DFT-r2SCAN predicts that the (01-15) surface of Pb2HfZrO6 in R3 has a surface energy γ of 1.12 J/m^2. optB86b-vdW gives Pd3Te4 in R-3m, no. 166 a mean atomic volume of 23.4 Å^3/atom. r²SCAN+rVV10 predicts that AlSiS in R-3m, no. 166 has an E_f of -0.68 eV/atom. DFT-r2SCAN gives Sr6In2N in Fm-3m a density of 4.12 g/cm3, an energy relative to competing phases of -1 meV/atom, a cohesive energy of 2.79 eV/atom and a Fermi-level density of states of 0.56 per eV per atom.